Calculated properties

| compound | symmetry | system | method | remark | result |
|---|---|---|---|---|---|
| CeAuSn | P63mc | +1% uniaxial strain along [0001] | DFT-PBEsol | doubtful | average DOS within approximately ±0.2 eV of the Fermi level 2.085 states/eV per atom |
| ordered InTe0.5Se0.5 | P4/mmm | P = 1.5 GPa | DFT (LDA) | doubtful: the k-mesh, or the interpolation on it, may be too coarse | average DOS within approximately ±0.2 eV of the Fermi level 0.542 states/eV per atom; Fermi velocity averaged over the Fermi surface 6.271 10⁵ m/s |
| TaNbN | P3m1 | - | RPBE | - | average DOS within approximately ±0.2 eV of the Fermi level 0.377 states/eV per atom; Fermi velocity averaged over the Fermi surface 6.429 10⁵ m/s |
| Co2NCl | P3m1 | fixed Co2NBr cell | DFT-r2SCAN | - | average DOS within approximately ±0.2 eV of the Fermi level 0.661 states/eV per atom; Fermi velocity averaged over the Fermi surface 1.903 10⁵ m/s; spin polarisation in the vicinity of the Fermi level 45.51 %; maximum site-projected spin moment 2.071 μB |